Q: What does r2SCAN meta-GGA give for a freestanding 0.59-nm-diameter nanowire oriented along the [10-10] direction of Ti [P6_3/mmc] (8 atoms per unit cell)?
A: The N_broken/N_bulk for bonds no longer than 3.45 Å in the ideal cut is 46 % and the ratio of undercoordinated to total atoms Nuc/N_tot for the ideal bulk truncation is 100 %.

Q: What does r2SCAN+rVV10//rev-vdW-DF2 give for the reaction Al(iPr-amd)(C2H5)* → Al(iPr-amd)* + C2H5* on Al/Cu-terminated η2-CuAl(001) (axes b < c < a) (iPr-amd: N,N'-diisopropylacetamidinate) (remark: this method puts whole depositions too far uphill)?
A: The reaction energy E_rxn, non-interacting separate adsorbates is 0.79 eV.

Task: estimate the RPBE//rev-vdW-DF2 result for the elementary step CCHCHC* → CHCHC* + C* on Ni2Al3(10-11) with Al termination.
Answer: ETS − EIS, with the adsorbed reactant as initial state 1.53 eV

Q: What does DD-r2SCAN give for the P–vacancy complex (P_Si–V_Si) in α-quartz SiO2 [P3_221] (total magnetic moment 0 μB for q = -1 and 1 μB for q = -2) (remark: a lower electronic state was found; one charge is never the lowest (negative U); such values missed their lab check)?
A: The E_rel (q = -1, from the q = -2 geometry) is 5.08 eV and the E_rel (q = -2, from the q = -1 geometry) is 4.67 eV.

Task: estimate the r2SCAN on HSE06 geometries result for the C–La complex (C_O–La_Al) in alpha-Al2O3 [R-3c] (charge +1, spin 1/2, about C1 symmetry, nucleus: O with 3 Al at 1.82 to 2.14 Å, 2.35 Å from the atom with the most spin) (remark: this charge is never the stable one).
Answer: ¹⁷O quadrupole coupling constant 2.38 MHz and site spin magnetisation (Voronoi-cell integration) 0.128 electrons

Q: What does PBEsol ΔSCF on r2SCAN geometries give for the C–Sr complex (C_O–Sr_Hf) in baddeleyite-type HfO2 (charge -2, on the O site with 3 Hf at 2.04 to 2.14 Å, atom: Hf with 6 O at 1.97 to 2.49 Å and 1 C at 2.11 Å, 2.1 Å from the defect) (remark: such values missed their lab check, which had only other elements; the frozen core may make Hf's shifts 10 to 20% too large)?
A: The Hf 4f core-level binding energy shift from the defect-free crystal is -1.28 eV.

Task: estimate the r2SCAN ΔSCF on r2SCAN+rVV10 geometries result for an O atom (bonded to H and C) of intact adsorbed HCOOH on clean Cu2O(111) (0.81 nm⁻² coverage) (remark: not checked against measurements; another termination may be more stable; the surface is metastable, as it has a lower form; partly dissociated, with a bond stretched by over 18%; includes a rearrangement of the slab; less sure, as electrons probably drifted into a level that the hole pulls down).
Answer: O 1s BE shift (ref. O bound to H and C in HCOOH gas) -2.85 eV and O 1s CLS final-state component relative to gas-phase HCOOH O bound to H and C -2.53 eV

Task: estimate the r2SCAN+rVV10 result for an N atom (in C4H13N2OSn; bonded to 2 C and Sn, and to Zn of the surface) of the adsorbed product of the step O-Sn(NMe2)3* + H2O → O-Sn(NMe2)2(OH)* + HNMe2 (earlier: Sn(NMe2)4 binds at O-H and loses NMe2 as HNMe2) on hydroxylated wz-ZnO(0001) (5.6 μ-OH nm⁻²) (0.92 nm⁻² coverage) (remark: the slab has an unscreened polarization field; the product may have lower forms).
Answer: smallest bonded N–C distance 1.47 Å, maximum N–C bond length 1.48 Å, bonded N–Sn distance 2.26 Å, N–Zn bond length to the surface 2.04 Å and z coordinate relative to the highest non-hydrogen atom of the slab without adsorbate 0.9 Å

Q: What does PBEsol ΔSCF on r2SCAN+rVV10 geometries give for a C atom (bonded to H and 2 C; one of 4 alike) of intact adsorbed benzene on bare Ge(100), with buckled dimers (p(2×2)) (coverage 0.78 per nm²)?
A: The EB(C 1s) (adsorbate-free surface E_vac = 0, calibrated to one experimental line) is 288.83 eV.

Q: What does DD-RSH-CAM give for a Pd-on-Zr substitution in ordered Hf0.5Zr0.5O2 [P2_1] (ordered alloy) (remark: less sure for a partly filled d or f shell)?
A: The trap level Et − Ev (-2/-3) is 4.60 eV, the trap depth Ec − Et (-2/-3) is 2.12 eV, the trap level Et − Ev (-3/-4) is 5.32 eV and the trap depth Ec − Et (-3/-4) is 1.40 eV.

Task: estimate the HSE06 hybrid DFT result for Li on Ge's site in alpha-quartz GeO2 [P3121].
Answer: closest lithium–oxygen distance, charge state -3 1.89 Å and displacement of Li from the lattice site in charge state -3 0.17 Å

Q: What does transition-state theory on HSE06-D3(BJ)//r2SCAN+rVV10 with a ωB97M-V cluster correction give for the reaction Si-H* + GaEt3 → Si-Et* + GaHEt2 (ligand's swap with surface hydrogen) on H-saturated Si(100)-2×1 (two H per dimer, one on each Si) (calculated in a cell of 1.18 square nanometers) (remark: not checked against measurements)?
A: The log10 of the rate constant (s⁻¹) for reaction from the adsorbed state at 100 °C is -5.4, the log10 of the rate constant (s⁻¹) for reaction from the adsorbed state at 200 °C is -1.8, the log10 of the rate constant (s⁻¹) for reaction from the adsorbed state at 300 °C is 0.5 and the log10 of the rate constant (s⁻¹) for reaction from the adsorbed state at 400 °C is 2.2.

Q: What does r2SCAN-D4//ωB97X-D3(BJ) give for the gas-phase dissociative electron attachment e⁻ + Pt(MeCp)Me2(NH2) → Pt(MeCp)Me(NH2)⁻ + CH3 (remark: not checked against measurements)?
A: The thermochemical threshold at 0 K is 0.43 eV.

Task: estimate the HSE06 hybrid DFT result for an O vacancy with added H near the interface of amorphous Al2O3 on amorphous InGa3Zn2O8 (2.0 Å into the amorphous Al2O3 from interface 1) (remark: one site in one model; the defect moves or rebonds away from this site; an unsure charge correction; a lower structure may be missing; the passivant doesn't stay bonded at the defect; includes a wider rearrangement of the stack; not checked against measurements).
Answer: E_bind (> 0 if bound) relative to interstitial H 4.1 Å into amorphous Al2O3, EF at VBM (a-InGa3Zn2O8) 0.35 eV and H dissociation energy to interstitial H 4.1 Å into a-Al2O3, EF at the CBM of a-InGa3Zn2O8 0.35 eV

Task: estimate the BEEF-vdW on rev-vdW-DF2 geometries result for an ordered monolayer of the carboxylic acid C12H25NO2 (R-COOH → RCOO* + ½ H2, R = 11-aminoundecyl) on clean W(110) single-crystal surface (coverage 3.54 molecules nm⁻², 1 per surface cell) (remark: not checked against measurements).
Answer: WF of the uncoated surface 5.06 eV

Task: estimate the DFT-LDA result for a parallel bilayer of GaSe-type InS sliding from AbbA BccB to AbbA CaaC stacking (stacking listed bottom to top, anions in uppercase) (remark: the same calculation in r2SCAN+rVV10 missed its lab check).
Answer: shear soliton width (Frenkel-Kontorova model) 3.23 nm

Q: What does r2SCAN meta-GGA give for an O atom (bonded to 2 Ga and 1 Zn; 2.69 Å from the defect) at an O vacancy (charge +2; the missing O was bonded to 1 In, 1 Ga and 1 Zn; nearest metals Ga at 2.4 Å, Zn at 2.6 Å, In at 2.6 Å, Ga at 2.8 Å and Ga at 2.9 Å) in amorphous In-Ga-Zn oxide (In:Ga:Zn = 1:4:1) (remark: such values missed their lab check; a learned potential made the glass)?
A: The C_Q(¹⁷O) is 5.32 MHz and the electric-field-gradient (EFG) asymmetry η is 0.24.

Task: estimate the DFT (PBEsol) result for the ledge along [-12-10] characteristic of vicinal planes tilted towards (0001) from the (10-11) face of Co [P6_3/mmc] (vicinal surface: (20-23), unreconstructed, step height: one layer, terrace width: 10.0 Å, terrace termination: short d12, edge termination: 2nd lowest PBEsol energy, min. CN: 7 (Co)) (remark: the same calculation in r2SCAN+rVV10 missed its lab check; depends on the convention for the terraces' area, here their perpendicular projection).
Answer: energy to form one repeat length of step edge 287 meV and E_step per unit length 117.0 meV/Å

Task: estimate the RPBE//rev-vdW-DF2 result for the reaction Al(hfac)(CH3)2* → Al(CH3)2* + hfac* on Al/Cu-terminated θ-CuAl2(101) (hfac: hexafluoroacetylacetonate) (remark: no saddle, and the path may rise further; the top lies below the separated reactants or products).
Answer: barrier along the proposed path, relative to the gas-phase reactant 0.79 eV

Q: What does transition-state theory on r2SCAN+rVV10 give for the reaction In-O + H2S → In-SH + H-O of one molecule with one In-O bond in glassy InGaZnO4 (one typical site: 2.12 Å bond, attacked In with 5 O neighbors, leaving O with 4 In neighbors, angles to the bond 90°, 99° and 117°) (remark: not checked against measurements; a learned potential made the glass; other bonds change too; may be several orders of magnitude too high; the search is unsure in glasses with a metal; the attacked bond doesn't fully break; no tunnelling or back reaction)?
A: The log10 of the reaction rate per bond in s⁻¹ at 25 °C, in equilibrium with the gas at 1 bar is -61.3.

Q: What does transition-state theory on RPBE with r2SCAN+rVV10's prefactor give for a single aluminum adatom at an A-type step, with its square microfacet, on Zn(0001) (remark: the same calculation in r2SCAN+rVV10 missed its lab check on barriers; the adatom is metastable, as it's lower once it enters or rearranges the surface; the prefactor is assumed, and may be tenfold off; only a scale, as the barrier is under 3 kT)?
A: The exchange rate per path for step descent at 25 °C is 2.3e+12 s⁻¹, the exchange rate per path for step descent at 100 °C is 2.4e+12 s⁻¹, the exchange rate per path for step descent at 250 °C is 2.4e+12 s⁻¹ and the exchange rate per path for step descent at 400 °C is 2.5e+12 s⁻¹.

Task: estimate the LAK on r2SCAN geometries result for tellurium-doped P6₃mc InN with 1.39% substitution on the nitrogen sublattice (4.5×10²⁰ dopant atoms/cm³) (periodic dopants in the neutral charge state, lattice vectors of the r2SCAN-relaxed undoped host, spin-orbit effects omitted) (remark: not checked against measurements).
Answer: Fermi energy measured from the bottom of the conduction band for rigid filling of the undoped host bands with as many electrons 1.178 eV and density of states at EF with the host bands unperturbed and EF shifted to give the same electron concentration 1e+21 per eV per cm³

Q: What does optB88-vdW//rev-vdW-DF2 give for SiH3CH3* → SiH2CH3* + H* on Cl-precovered, Si-terminated Mo3Si(110) (8.9 Cl/nm²) (1.35 nm² of surface per periodic cell) (remark: the same calculation in rev-vdW-DF2 missed its lab check on clean surfaces' barriers; the layer rearranges into a higher form than its reference, and a lower one may exist; only an estimate, as no saddle converged; it binds differently on the clean surface)?
A: The ΔETS relative to the clean surface (gas-phase reference for both) is 1.77 eV.

Task: estimate the optB86b-vdW on r2SCAN geometries result for vacancy-mediated migration of Sc in Al3Ru2 [I4/mmm] (at an Al lattice site with a paired Al vacancy, rich limits bounded by the pure elements or by spontaneously forming vacancies, no competing compounds included) (remark: the same calculation in r2SCAN missed its lab check; an upper bound; diffusion in real samples may be far faster).
Answer: diffusion activation energy at the equilibrium vacancy concentration under Ru-rich conditions 2.94 eV and diffusion activation energy at the equilibrium vacancy concentration under Al-rich conditions 4.06 eV

Q: What does HISS give for P on In's site near the interface of Al2O3 on In-terminated InP(001) (0.4 Å into the InP from interface 1, the upper cation-terminated (001) face of InP against Al2O3, at a site bonded to 3 O + 2 P, Fermi level at the VBM of InP, against black P and tetragonal In) (remark: one site in one model; includes a wider rearrangement of the stack; a hybrid's energy for a metal is a doubtful reference; not checked against measurements)?
A: The defect formation energy E_f for q = +2 is -0.80 eV.

Task: estimate the r2SCAN ΔSCF on r2SCAN+rVV10 geometries result for an N atom (bonded to N and O) of intact adsorbed N2O on clean GaN(10-10) (1.01 nm⁻² coverage) (remark: its lab check passed, but had no case like this; less sure, as electrons probably drifted into a level that the hole pulls down).
Answer: EB(N 1s) (adsorbate-free surface E_vac = 0, calibrated to one experimental line) 405.40 eV, N 1s binding energy shift relative to the substrate peak 3.61 eV and relaxation contribution to the N 1s chemical shift with respect to the substrate peak 1.21 eV

Q: What does harmonic transition-state theory on rev-vdW-DF2 give for the reaction CH2* → CH* + H* on Ir(100) (remark: this method missed its lab check on barriers)?
A: The log₁₀ of the forward rate constant kf (s⁻¹) at 200 °C is 11.8, the log₁₀ of the forward rate constant kf (s⁻¹) at 300 °C is 12.1, the log₁₀ of the forward rate constant kf (s⁻¹) at 400 °C is 12.3 and the common logarithm of the rate constant of the back reaction in s⁻¹ per site, at 300 °C and unit coverages is 3.9.

Q: What does HSE06+D3(BJ) give for an O vacancy with added NH near the interface of amorphous Al2O3 on single-layer MoS2 (1.5 Å into the a-Al2O3 from interface 1) (remark: one site in one model; shallow levels aren't counted)?
A: The thermodynamically stable charge state for a Fermi energy at the VBM of single-layer MoS2 is 1 e and the q_stable (EF = E_CBM of monolayer MoS2) is 0.00 e.

Task: estimate the r2SCAN+rVV10//rev-vdW-DF2 result for the reaction Ru(chd)(CO)3* → Ru(chd)(CO)2* + CO* on Ru(10-15) precovered with 5.9 CO per nm² (1.69 nm² cell, chd: 1,3-cyclohexadiene) (remark: the same calculation in rev-vdW-DF2 missed its lab check on clean surfaces' barriers; any barrier to entering the layer is left out).
Answer: transition-state level on the energy profile, with the gas-phase reactant as zero -4.29 eV

Q: What does DD-PBE0 on HSE06 geometries give for La on Zr's site next to La on Zr's site in monoclinic ZrO2 [P21/c] (charge -1, spin 1/2, about C1 symmetry, nucleus: Zr with 7 O at 2.07 to 2.20 Å, 2.18 Å from the atom with the most spin) (remark: this charge is never the stable one)?
A: The site spin magnetisation (Voronoi-cell integration) is -0.016 electrons.

Task: estimate the HSE06 on r2SCAN geometries result for an O atom (neighbours In at 2.05 Å (which has 4 O), In at 2.28 Å (6 O), In at 2.29 Å (6 O), In at 2.56 Å (7 O); 3.61 Å from the defect) at an O vacancy holding two H (charge 0; as two H on metals; the missing O was bonded to 3 In and 1 Ga; nearest metals In at 1.9 Å, In at 2.1 Å, Ga at 2.4 Å, In at 2.5 Å and In at 3.9 Å) in amorphous In-Ga oxide (In:Ga = 1:1) (remark: such values missed their lab check; a learned potential made the glass).
Answer: C_Q(¹⁷O) -3.87 MHz and electric-field-gradient (EFG) asymmetry η 0.73

Q: What does r2SCAN meta-GGA give for the Zn impurity in a Σ3 [1-10](112) symmetric tilt boundary of FCC Rh (sitting substitutionally on Rh positions, solute excess counted as 5.65 solute atoms per nm²)?
A: The d_min(Zn-Rh) is 2.56 Å, the shortest zinc-zinc distance is 2.69 Å, the Q_Bader of solute Zn is 0.42 e and the extra boundary-normal displacement of the grains compared with the clean boundary (positive = expansion) is -0.06 Å.